RPBE gives Pd diffusion in fcc Cu along the Σ3 (111) symmetric tilt grain boundary with tilt axis [1-10] (remark: the same calculation in r2SCAN missed its lab check) a segregation energy, E_seg, with respect to the most stable bulk site in Cu (negative for attraction) of 0.00 eV.